Computed values

amorphous ternary oxide containing indium and zinc in a mole ratio of 1 to 2, Zn atom (bonded to 4 O at 1.92 to 2.08 Å) (the lower in coupling of 2 such), undefected host, quenched structure no. 3; HSE06 on r²SCAN geometries (remark: such values missed their lab check; a learned potential made the glass); quadrupole coupling C_Q of ⁶⁷Zn: 24.6 MHz
amorphous Ga-Zn oxide (Ga:Zn = 1:5), Zn atom (bonded to 4 O at 1.97 to 2.15 Å), defect-free, quenched sample 5; r2SCAN (remark: such values missed their lab check; a learned potential made the glass); quadrupole coupling C_Q of ⁶⁷Zn: 28.6 MHz; field-gradient asymmetry η: 0.50
amorphous ternary oxide containing gallium and zinc in a mole ratio of 1 to 2, Zn atom (bonded to 3 O and 1 H; to 4 O without the defect; 1.91 Å from the defect) at an O vacancy holding one H (charge +1; as H on metal; the missing O was bonded to 2 Ga and 1 Zn; nearest metals Ga at 2.1 Å, Zn at 2.3 Å, Ga at 2.4 Å, Ga at 3.0 Å and Zn at 3.2 Å); LAK on r²SCAN geometries (remark: such values missed their lab check; a learned potential made the glass; includes a lasting rearrangement of the glass; the sign means little, as η is near 1); quadrupole coupling C_Q of ⁶⁷Zn: -34.4 MHz
amorphous ternary oxide containing gallium and zinc in a mole ratio of 2 to 1, Zn atom (bonded to 4 O; 3.15 Å from the defect) at an O vacancy (charge 0; the missing O was bonded to 2 Ga and 1 Zn; nearest metals Ga at 1.5 Å, Ga at 1.6 Å, Zn at 2.4 Å, Zn at 3.1 Å and Ga at 3.2 Å); HSE06 on r²SCAN geometries (remark: such values missed their lab check; a learned potential made the glass); quadrupole coupling C_Q of ⁶⁷Zn: -27.8 MHz
amorphous ternary oxide containing indium and zinc in a mole ratio of 1 to 1, Zn atom (bonded to 4 O; 3.24 Å from the defect) at an O vacancy holding two H (charge 0; as two H on metals; the missing O was bonded to 3 In and 1 Zn; nearest metals Zn at 1.9 Å, In at 2.1 Å, In at 2.2 Å, In at 2.8 Å and In at 3.0 Å); HSE06 on r²SCAN geometries (remark: such values missed their lab check; a learned potential made the glass); quadrupole coupling C_Q of ⁶⁷Zn: -17.4 MHz
amorphous ternary oxide containing indium and zinc in a mole ratio of 1 to 3, Zn atom (bonded to 4 O; 3.19 Å from the defect) (the lower in coupling of 2 such) at interstitial H (charge -1; as a hydroxyl; nearest metals Zn at 2.4 Å, Zn at 2.7 Å, Zn at 2.7 Å, In at 2.8 Å and In at 2.9 Å); HSE06 on r²SCAN geometries (remark: such values missed their lab check; a learned potential made the glass; it may ionize in a larger cell; metals trap two of the electrons, and in HSE06 such forms are almost never as stable as charge +1; includes a lasting rearrangement of the glass); quadrupole coupling C_Q of ⁶⁷Zn: 12.2 MHz
amorphous In-Ga-Zn oxide (In:Ga:Zn = 1:4:1), Zn atom (bonded to 5 O; 3.93 Å from the defect) at interstitial H (charge +1; as a hydroxyl; nearest metals Zn at 2.5 Å, Ga at 2.5 Å, Ga at 2.6 Å, Zn at 2.6 Å and Ga at 2.7 Å); r2SCAN (remark: such values missed their lab check; a learned potential made the glass); quadrupole coupling C_Q of ⁶⁷Zn: -27.9 MHz; field-gradient asymmetry η: 0.74
amorphous In-Ga-Zn oxide (In:Ga:Zn = 2:3:1), Zn atom (bonded to 4 O at 1.91 to 2.03 Å), defect-free, quenched sample 6; r2SCAN (remark: such values missed their lab check; a learned potential made the glass); quadrupole coupling C_Q of ⁶⁷Zn: 12.9 MHz; field-gradient asymmetry η: 0.55
amorphous Ga-Zn oxide (Ga:Zn = 1:1), Zn atom (bonded to 4 O at 1.97 to 2.05 Å), defect-free, quenched sample 6; r2SCAN (remark: such values missed their lab check; a learned potential made the glass); quadrupole coupling C_Q of ⁶⁷Zn: -14.4 MHz; field-gradient asymmetry η: 0.56
amorphous In-Zn oxide (In:Zn = 1:5), Zn atom (bonded to 4 O; 2.78 Å from the defect) at interstitial H (charge -1; as H on metal; nearest metals Zn at 1.7 Å, In at 1.9 Å, Zn at 2.7 Å, Zn at 2.8 Å and Zn at 3.0 Å); r2SCAN (remark: such values missed their lab check; a learned potential made the glass; usually not the lowest form at this charge; includes a lasting rearrangement of the glass); quadrupole coupling C_Q of ⁶⁷Zn: -18.9 MHz; field-gradient asymmetry η: 0.45
amorphous 1:3:2 indium-gallium-zinc oxide, Zn atom (bonded to 4 O; 2.77 Å from the defect) at interstitial H (charge -1; as a hydroxyl; nearest metals Ga at 2.4 Å, Ga at 2.7 Å, Ga at 2.7 Å, In at 2.7 Å and In at 2.8 Å); r2SCAN (remark: such values missed their lab check; a learned potential made the glass; metals trap two of the electrons, and in HSE06 such forms are almost never as stable as charge +1); quadrupole coupling C_Q of ⁶⁷Zn: 16.9 MHz; field-gradient asymmetry η: 0.13
amorphous ternary oxide containing indium and zinc in a mole ratio of 2 to 1, Zn atom (bonded to 5 O; 3.58 Å from the defect) at interstitial H (charge -1; as H on metal; nearest metals In at 1.9 Å, In at 1.9 Å, In at 2.5 Å, In at 3.1 Å and In at 3.4 Å); HSE06 on r²SCAN geometries (remark: such values missed their lab check; a learned potential made the glass; the structure isn't a minimum in HSE06; usually not the lowest form at this charge; includes a lasting rearrangement of the glass); quadrupole coupling C_Q of ⁶⁷Zn: -17.7 MHz
amorphous 2:1:3 indium-gallium-zinc oxide, Zn atom (bonded to 4 O; 3.79 Å from the defect) at an O vacancy holding one H (charge +1; as H on metal; the missing O was bonded to 1 In, 1 Ga and 2 Zn; nearest metals Zn at 1.8 Å, Zn at 1.9 Å, In at 2.2 Å, Ga at 2.3 Å and Zn at 3.4 Å); HSE06 on r²SCAN geometries (remark: such values missed their lab check; a learned potential made the glass); quadrupole coupling C_Q of ⁶⁷Zn: 21.4 MHz
amorphous form of InGaZnO$_4$, Zn atom (bonded to 4 O; 3.97 Å from the defect) at an O vacancy with one H 2.3 Å away (charge +1; as H on metal; the missing O was bonded to 1 In, 1 Ga and 2 Zn; the metals nearest to the vacant site are Ga at 2.0 Å, Zn at 2.2 Å, Zn at 2.4 Å, In at 3.0 Å and Ga at 3.1 Å); LAK on r²SCAN geometries (remark: such values missed their lab check; a learned potential made the glass; the sign means little, as η is near 1); quadrupole coupling C_Q of ⁶⁷Zn: 18.7 MHz
amorphous 2:1:2 indium-gallium-zinc oxide, Zn atom (bonded to 4 O at 1.88 to 2.01 Å), undefected host, quenched structure no. 6; HSE06 on r²SCAN geometries (remark: such values missed their lab check; a learned potential made the glass); quadrupole coupling C_Q of ⁶⁷Zn: -18.6 MHz
amorphous 1:1:4 indium-gallium-zinc oxide, Zn atom (bonded to 4 O; 3.71 Å from the defect) at an O vacancy (charge 0; the missing O was bonded to 4 Zn; nearest metals Zn at 1.6 Å, Zn at 1.7 Å, Zn at 1.8 Å, Zn at 1.8 Å and Ga at 3.5 Å); LAK on r²SCAN geometries (remark: such values missed their lab check; a learned potential made the glass); quadrupole coupling C_Q of ⁶⁷Zn: -19.3 MHz
amorphous In-Zn oxide (In:Zn = 5:1), Zn atom (bonded to 4 O at 1.89 to 2.15 Å), defect-free, quenched sample 5; HSE06 on r²SCAN geometries (remark: such values missed their lab check; a learned potential made the glass); quadrupole coupling C_Q of ⁶⁷Zn: 24.1 MHz
amorphous 1:2:1 indium-gallium-zinc oxide, Zn atom (bonded to 5 O; to 4 O without the defect; 3.47 Å from the defect) at an O vacancy holding one H (charge +1; as H on metal; the missing O was bonded to 2 Ga and 1 Zn; nearest metals Ga at 1.6 Å, Zn at 2.6 Å, Ga at 2.7 Å, Ga at 2.9 Å and Ga at 3.1 Å); LAK on r²SCAN geometries (remark: such values missed their lab check; a learned potential made the glass); quadrupole coupling C_Q of ⁶⁷Zn: -40.0 MHz
amorphous 1:3:6 indium-gallium-zinc oxide, Zn atom (bonded to 4 O; 3.76 Å from the defect) at two interstitial H from a split H2 (charge 0; as one H on metal and a hydroxyl; the metals nearest to either H are Zn at 1.7 Å, Zn at 1.8 Å, Ga at 2.3 Å, Zn at 2.5 Å and In at 2.7 Å); LAK on r²SCAN geometries (remark: such values missed their lab check; a learned potential made the glass); quadrupole coupling C_Q of ⁶⁷Zn: -18.2 MHz
amorphous 5:1:3 indium-gallium-zinc oxide, Zn atom (bonded to 3 O; to 4 O without the defect; 1.73 Å from the defect) at an O vacancy (charge 0; the missing O was bonded to 2 In and 2 Zn; nearest metals Zn at 1.6 Å, Zn at 1.7 Å, In at 2.0 Å, In at 2.3 Å and Ga at 3.3 Å); r2SCAN (remark: such values missed their lab check; a learned potential made the glass; the structure isn't a minimum in HSE06; the sign means little, as η is near 1); quadrupole coupling C_Q of ⁶⁷Zn: -12.3 MHz; field-gradient asymmetry η: 0.95
amorphous 3:1:2 indium-gallium-zinc oxide, Zn atom (bonded to 4 O; 3.88 Å from the defect) at an O vacancy with one H 2.8 Å away (charge -1; as H on metal; the missing O was bonded to 1 In, 1 Ga and 2 Zn; the metals nearest to the vacant site are Ga at 1.5 Å, In at 1.8 Å, Zn at 2.7 Å, Zn at 2.9 Å and Zn at 3.0 Å); HSE06 on r²SCAN geometries (remark: such values missed their lab check; a learned potential made the glass; it may ionize in a larger cell; metals trap two of the electrons, and in HSE06 such forms are almost never as stable as charge +1); quadrupole coupling C_Q of ⁶⁷Zn: 15.5 MHz
amorphous 5:1:6 indium-gallium-zinc oxide, Zn atom (bonded to 5 O at 2.03 to 2.08 Å) (the higher in coupling of 2 such), undefected host, quenched structure no. 5; r2SCAN (remark: such values missed their lab check; a learned potential made the glass); quadrupole coupling C_Q of ⁶⁷Zn: 23.8 MHz; field-gradient asymmetry η: 0.22
amorphous 10:1:1 indium-gallium-zinc oxide, Zn atom (bonded to 4 O; to 5 O without the defect; 2.51 Å from the defect) at interstitial H (charge -1; as H on metal; nearest metals In at 1.9 Å, In at 2.0 Å, Zn at 2.5 Å, In at 3.0 Å and In at 3.6 Å); HSE06 on r²SCAN geometries (remark: such values missed their lab check; a learned potential made the glass; usually not the lowest form at this charge); quadrupole coupling C_Q of ⁶⁷Zn: -23.8 MHz
amorphous 1:1:2 indium-gallium-zinc oxide, Zn atom (bonded to 4 O; 2.92 Å from the defect) at interstitial H (charge +1; as a hydroxyl; nearest metals In at 2.7 Å, In at 2.8 Å, Zn at 2.9 Å, Zn at 2.9 Å and Ga at 3.1 Å); HSE06 on r²SCAN geometries (remark: such values missed their lab check; a learned potential made the glass); quadrupole coupling C_Q of ⁶⁷Zn: -27.9 MHz
amorphous ternary oxide containing gallium and zinc in a mole ratio of 5 to 1, Zn atom (bonded to 4 O; 3.66 Å from the defect) at an O vacancy holding two H (charge 0; as two H on metals; the missing O was bonded to 2 Ga and 1 Zn; nearest metals Ga at 1.7 Å, Ga at 1.9 Å, Zn at 2.0 Å, Ga at 3.0 Å and Ga at 3.2 Å); LAK on r²SCAN geometries (remark: such values missed their lab check; a learned potential made the glass; the sign means little, as η is near 1); quadrupole coupling C_Q of ⁶⁷Zn: -14.0 MHz